At the B3LYP level, Al4 As2 N1 P1 in R3m shows a computed band gap of 0.9 eV.
According to GGA-PBE, dimolybdenum nitride (Mo2N) in R-3m (+1.12% shear strain between [0001] and [1-100]) has a computed band gap of 0.0 eV. In the lab, unstrained Mo2N (phase not stated) shows a band gap of 0 eV (a metal, no gap).
At the GGA-PBEsol level, Co4 Ge1 Si3 in R3 (+3% biaxial strain in the (10-10) plane, other dimensions held) shows a computed band gap of 0.0 eV.
According to PBE+D3(BJ), In2AlBSb4 in Cm has a computed band gap of 0.0 eV.